Computed values

According to DFT-PBEsol, the (010) surface of GaAl3N2P2 (Cm) (6.9 Å film) has an E_vac − E_CBM of 3.80 eV.

At the MACE-MPA-0 (machine-learned potential) level, Ru2PtGa3 (Cmmm) shows a compression modulus of 207 GPa.

According to optB88-vdW, a neutral Ga vacancy in ordered In1.5Ga0.5S1.5Se1.5 (R3) (40-atom cell, from the pure elements) (remark: doubtful: it includes the strain energy of another functional's geometry) has a formation energy E_f of 3.36 eV.

According to DFT-r2SCAN, an Au dopant on a Mg site in Rb2MgMnF6 (Fm-3m) (1 in 4) has a lattice constant a of 8.396 Å, a mean distance between the dopant and its 6 nearest neighbours of 2.285 Å and a relative change in mean atomic volume of 4.131 %.

At the DFT-r2SCAN level, the (100) ordered W0.5Mo0.5 surface (P4/nmm) (8.9 Å film) shows an E_surf of 3.29 J m-2.

At the BEEF-vdW level, a S dopant on an I site (next to 3 Mg) in Mg2VI6 (P-1) (1 in 24) shows an energy of substitution of 0.66 eV.

At the DFT-r2SCAN level, Ta3V2S8 (C2/m) shows a density ρ of 6.259 g/cm^3, a mean nearest-neighbour distance of 2.423 Å, a lattice constant a of 11.41 Å, a lattice constant b of 7.054 Å, a unit-cell parameter c of 8.158 Å and a ∠(a, c) of the conventional cell of 133.3 °.

According to r²SCAN+SOC, a neutral Al vacancy (site 1 of 3) in SrY2Al9 (R-3m) (48-atom cell, from the pure elements) has a formation energy E_f of 1.53 eV.